Q: What does r2SCAN give for the (110) face of monoclinic Hf3N4 in No. 13?
A: The γ_surf is 1.46 J/m².

Task: estimate the r2SCAN+rVV10 result for the (021) surface of Cs4CdSb4As10 in C2 (remark: perhaps lowered by a distortion).
Answer: γ_surf 0.21 J/m²